Calculated properties

rev-vdW-DF2 predicts that Ir(C2H4)2Cp adsorbed on Ir(211) precovered with 5.5 H per nm² (surface cell area 1.82 nm²) has a shortest bond from adsorbate Ir to surface Ir of 2.63 Å, a shortest bond from adsorbate C to surface Ir of 2.07 Å, a longest Ir-C bond length within the adsorbate of 2.17 Å and a longest C-C bond length within the adsorbate of 1.53 Å.